DFT results

We ran GGA-PBEsol on a two-dimensional crystal of YScNb2Se12 and found that its density of states within about 0.4 eV of the Fermi level is 0.290 states/eV per atom and its energy of mixing from YNbSe6 and ScNbSe6 as such sheets is 1.612 meV/atom. When a (11-20) slab of 2H delafossite copper(I) aluminate (5.8 Å film) is calculated with GGA-PBE, the surface energy is 1.16 J/m². We ran r²SCAN on In2GaAlSb4 (Cm) and found that its volume is 32.0 Å³ per atom. When a (11-20) slab of AgIn (P-6m2) (11.1 Å film) is calculated with vdW-DF-cx (remark: doubtful: it includes the strain energy of another functional's geometry), the surface energy is 0.76 J/m².